Si, As–Zn complex (As_Si–Zn_Si), charge +1, spin 1, about C3v symmetry, nucleus: Si with 4 Si at 2.35 to 2.36 Å, 7.7 Å from the atom with the most spin, mean of 6 alike by PBEsol on HSE06 geometries (remark: the ground state is unsure; probably depends on the cell's size; the isotropic part lacks core polarization) -> ²⁹Si isotropic hf coupling (Axx + Ayy + Azz)/3 -1.34 MHz, anisotropic part b of the silicon-29 hyperfine interaction (where A∥ = a + 2b) -1.03 MHz